DFT results

gaseous Mo(EtCp)2 (name: bis(ethylcyclopentadienyl)molybdenum) was studied in ωB97M-V//ωB97X-D3(BJ) (remark: not checked against measurements), where its EA_v equals 0.32 eV, its adiabatic EA equals 0.47 eV and its vertical electron detachment energy of the anion equals 0.60 eV. Within ωB97M-V//ωB97X-D3(BJ), the gas-phase dissociative ionization e⁻ + SiMe(vinyl) → SiMe⁺ + C2H3 + 2 e⁻ (remark: not checked against measurements) is found to have a minimum energy thermochemically required for the reaction at 0 K of 10.49 eV. Within rev-vdW-DF2, SiBr4 adsorbed on Si-terminated t-WSi2(112) is found to have a maximum Br-Si bond length within the adsorbate of 2.22 Å. Within rev-vdW-DF2, the reaction MoBr4* + Si* → MoBr3* + SiBr* on Si-terminated tetragonal MoSi2(112) (remark: a lower path, on which other bonds change too, may exist) is found to have a TS Mo···Br distance (bond cleavage) of 3.08 Å, a Br-Si bond length in the transition state (forming bond) of 2.42 Å, an imaginary frequency of the transition state (magnitude, rigid slab) of 41 cm^-1, a net Bader charge of the adsorbate at the transition state of -0.79 e and a zero-point energy contribution to the forward activation barrier of 0.00 eV. The band of the twist of GeH2 bonded to Ge and Si (one mode per cell) at the reacting site after the step Ge2H6(g) → Ge2H5* + H* (at neighbouring atoms of two dimers in one row (bare Si and bare Si)) on clean 2×1-reconstructed Si(001) surface (slab model with a cell area of 2.4 nm²) was studied in rev-vdW-DF2 (remark: not checked against measurements; the product may have lower forms), where its infrared intensity per cell for polarization perpendicular to the surface equals 0.1 km/mol. Within HISS, Tc on Hf's site in monoclinic HfO2 in P21/c (net spin 3 μB at charge 0 and 2 μB at charge -1) (remark: such values missed their lab check) is found to have a Franck–Condon shift dFC in charge state 0, from the geometry of charge state -1 of 0.94 eV, a Huang–Rhys factor S for relaxation in charge state 0 from the geometry of charge state -1 of 16, an effective vibrational quantum ħΩ at charge 0 along the generalized coordinate Q between charge states 0 and -1 of 52 meV, a Franck–Condon shift dFC in charge state -1, from the geometry of charge state 0 of 0.94 eV, a Huang–Rhys factor S for relaxation in charge state -1 from the geometry of charge state 0 of 16 and an effective vibrational quantum ħΩ at charge -1 along the generalized coordinate Q between charge states 0 and -1 of 51 meV. [CoF4(H2O)2]⁻ in aqueous solution (octahedral, spin multiplicity 1) was studied in B3LYP-D4/C-PCM with no outer waters, where its min. bond length (Co-F) equals 1.837 Å, its length of the longest cobalt–fluorine bond equals 1.858 Å and its r(Co–O_water) equals 1.968 Å. Within r2SCAN, substitutional La on the Al site in normal spinel Al2MgO4 is found to have a no. of unpaired electrons for defect charge +1 of 1 and a no. of unpaired electrons for defect charge 0 of 0.0. Substitutional C on the Ga site in ZB AsGa (q = -1, n_def = 1 × 10²⁰ cm⁻³, no scattering by free carriers) was studied in HSE06 (partly with r2SCAN force constants) + T-matrix and Boltzmann transport (remark: the same calculation in r2SCAN missed its lab check on dopants that give free carriers; from a small supercell, whose images affect the defect strongly; the force constants are rough), where its average phonon-defect scattering rate at 0.5 THz due to the mass difference only equals 0.0070 ns⁻¹, its average phonon-defect scattering rate at 1 THz due to the mass difference only equals 0.12 ns⁻¹, its average phonon-defect scattering rate at 1.5 THz due to the mass difference only equals 0.73 ns⁻¹, its average phonon-defect scattering rate at 2 THz due to the mass difference only equals 4.0 ns⁻¹, its average phonon-defect scattering rate at 3 THz due to the mass difference only equals 35 ns⁻¹ and its average phonon-defect scattering rate at 4 THz due to the mass difference only equals 13 ns⁻¹. Within harmonic transition-state theory on rev-vdW-DF2, the reaction C2H2* → 2 CH* on W(110) (remark: this method missed its lab check on barriers) is found to have a log10 k_fwd (s⁻¹) at 200 °C of 2.3, a log10 k_fwd (s⁻¹) at 300 °C of 4.3, a log10 k_fwd (s⁻¹) at 400 °C of 5.6, a lg(k_rev/s⁻¹) at 300 °C, site-normalised, unit coverages of 1.4 and a log10 of the probability of reaction per surface impingement from the gas at 300 °C of 0.0. Within r2SCAN, an O atom (neighbours Ga at 1.86 Å (which has 3 O), Zn at 1.89 Å (4 O), In at 2.12 Å (5 O); 2.38 Å from the defect) at an O vacancy holding one H (charge -1; as H on metal; the missing O was bonded to 2 In and 1 Ga; nearest metals In at 2.0 Å, In at 2.3 Å, Ga at 2.4 Å, Ga at 3.0 Å and Zn at 3.5 Å) in amorphous In-Ga-Zn oxide (In:Ga:Zn = 3:1:2) (remark: such values missed their lab check; a learned potential made the glass; metals trap two of the electrons, and in HSE06 such forms are almost never as stable as charge +1) is found to have a C_Q(¹⁷O) of 4.15 MHz and an EFG asymmetry parameter η of 0.22. A Ga atom (in C2H6Ga; bonded to 2 C, and to Ge of the surface) of reacted GaMe3 (split into C2H6Ga (on Ge) and CH3 (on Ge)) on bare Ge(100), with buckled dimers (p(2×2)) (coverage 0.78 per nm²) was studied in HSE06 ΔSCF on r2SCAN+rVV10 geometries (remark: its lab check passed, but had no case like this; its calibration, in a metal, may not carry over; other products may be lower), where its Ga 2p3/2 binding energy (referenced to the vacuum level of the adsorbate-free surface, calibrated to one measured line) equals 1121.80 eV. Within r2SCAN+rVV10//rev-vdW-DF2, the reaction Al(N(CH3)2)2(iPr-amd)* → Al(N(CH3)2)(iPr-amd)* + N(CH3)2* on Al-terminated θ-CuAl2(001) (iPr-amd: N,N'-diisopropylacetamidinate) (remark: this method puts whole depositions too far uphill) is found to have a reaction energy at infinite separation of the adsorbed species of -0.18 eV. The reaction O-H* + SiMe3(NMe2) → O-SiMe3* + HNMe2 (first ligand exchange) on hydroxylated (010) surface of β-Ga2O3 with terminal and bridging OH densities of 5.8 and 5.8 nm⁻², respectively (1.37 nm² simulation cell) was studied in rev-vdW-DF2//r2SCAN+rVV10 (remark: not checked against measurements), where its ΔE_ads before reaction (negative if bound) equals -0.87 eV and its ΔE_rxn from the separated reactants to the separated products equals -0.86 eV. A Ga atom (bonded to 4 O and 1 H; to 5 O without the defect; 1.79 Å from the defect) at interstitial H (charge -1; as H on metal; nearest metals Zn at 1.6 Å, Ga at 1.8 Å, In at 3.1 Å, Ga at 3.2 Å and Ga at 3.2 Å) in amorphous InGaZnO_x (In/Ga/Zn molar ratio 1/2/1) was studied in LAK on r2SCAN geometries (remark: such values missed their lab check; a learned potential made the glass; usually not the lowest form at this charge), where its NQCC C_Q for Ga-71 equals -19.7 MHz. wurtzite-type AlN with beryllium substituted on 8.33% and tin on 8.33% of the cation sites (zero stress, one Al40Be4Sn4N48 special quasirandom structure (SQS)) was studied in r2SCAN+rVV10, where its cell volume normalised by the number of cation sites equals 21.02 Å^3, its axial ratio equals 1.600 and its internal parameter u averaged over the cell equals 0.3818.